We ran harmonic transition-state theory on optB88-vdW//rev-vdW-DF2 on the reaction Ta(HN(CH3)2)(N(CH3)2)4N* → Ta(N(CH3)2)4N* + HN(CH3)2* on N-terminated ε-TaN(10-11) (remark: the same calculation in rev-vdW-DF2 missed its lab check on barriers) and found that its log10 of the forward rate constant in s⁻¹ (200 °C) is 9.7, its log10 of the forward rate constant in s⁻¹ (300 °C) is 10.1, its log10 of the forward rate constant in s⁻¹ (400 °C) is 10.4 and its log10 of the backward rate constant in s⁻¹ (300 °C, per site at unit coverages) is -14.4.

When O on C's site next to O on C's site in 4H-SiC in P63mc (4H polytype, charge -1, spin 1/2, on the hexagonal site of C and the hexagonal site of C, about C1 symmetry, nucleus: Si with 1 O at 1.67 Å, 2 C at 1.87 to 1.88 Å and 1 Si at 2.35 Å, 2.92 Å from the atom with the most spin) is calculated with PBEsol on HSE06 geometries, the net spin on the atom (in its Voronoi cell) is 0.048 electrons.

We ran RPBE on rescaled r2SCAN geometries on a free-standing 4.04 nm thick (110) film of W in Im-3m (18 atomic layers, 300 K, current along [1-1-1]) (remark: not checked against measurements) and found that its ballistic conductance per width (Fermi level shifted by -0.2 eV) is 44.8 G₀/nm, its ballistic conductance per width (Fermi level shifted by -0.1 eV) is 45.1 G₀/nm, its ballistic conductance per width (Fermi level shifted by +0.1 eV) is 51.8 G₀/nm and its ballistic conductance per width (Fermi level shifted by +0.2 eV) is 57.4 G₀/nm.

We ran r2SCAN-D4//ωB97X-D3(BJ) on the gas-phase reaction e + GaFCl2 → GaFCl + Cl⁺ + 2e (remark: not checked against measurements) and found that its thermochemical threshold energy at 0 K is 17.10 eV.

We ran CCSD(T)//ωB97X-D3(BJ) on the dissociative attachment process e + FeCl2 → Cl⁻ + FeCl in the gas phase (remark: not checked against measurements; a ground state's spin is unsure) and found that its thermochemical threshold energy at 0 K is 1.16 eV.

We ran r2SCAN+rVV10 on acetone adsorbed on bare Cu(111) (coverage 1.14 per nm², intact) and found that its shortest bond from adsorbate O to surface Cu is 2.06 Å, its largest change in C-O bond length on adsorption is 0.019 Å, its largest change in C-C bond length on adsorption is -0.019 Å and its largest change in C-H bond length on adsorption is 0.011 Å.

We ran transition-state theory on r2SCAN+rVV10 on the etch step *OH + *OH → *O + H2O(g) (H2O forming from OH and a neighbouring OH; once the site has reacted with 2 HCl) on bare TiO2 anatase (101) (1.16 nm² cell) (remark: not checked against measurements; the initial surface may have a lower form; the products lie above the transition state) and found that its log10 of the rate constant of crossing the barrier in s⁻¹ (25 °C) is 0.1, its log10 of the rate constant of crossing the barrier in s⁻¹ (250 °C) is 5.3 and its log10 of the rate constant of crossing the barrier in s⁻¹ (600 °C) is 8.1.

We ran transition-state theory on r2SCAN+rVV10 on the reaction O-H* + Ru(C6H6)(chd) → O-Ru(C6H6)(chd·H)* (Ru(C6H6)(chd) = (benzene)(1,3-cyclohexadiene)ruthenium) at a full inhibitor layer of bis(dimethylamino)dimethylsilane (bound by SiMe2(NMe2)2 + H* → SiC4H12N* + C2H7N; 2.1 per nm²), less one molecule per cell, on amorphous SiO2 with 4.1 OH per nm² (1.45 nm² cell, gas at 10 Pa) (remark: not checked against measurements; from a constrained structure, not a true saddle; one patch of a glass that a learned potential made; the reference layer relaxed to a lower form; the slab has a lower form; with estimated vibrations) and found that its Arrhenius activation energy of the reaction from the adsorbed state (250 °C) is 1.84 eV, its log10 of the prefactor of the reaction from the adsorbed state in s⁻¹ (250 °C) is 12.5, its log10 of the rate constant of the reaction from the adsorbed state in s⁻¹ (250 °C) is -5.3, its log10 of the reverse rate constant in s⁻¹ (250 °C) is 0.4 and its log10 of the forward rate per site in s⁻¹, ignoring the reverse reaction (250 °C) is -12.5.